Calculated properties

| Crystal | Case | Method | Minimum Ge-Mo distance from the solute [angstrom] | Bader charge of the Ge solute [e] | Voronoi volume of the Ge solute [Å3] |
|---|---|---|---|---|---|
| Ge located at the Σ5 (001) twist grain boundary of bcc Mo | site of lowest segregation energy, one solute atom per 0.99 nm² | r²SCAN | 2.55 | -0.66 | 15.6 |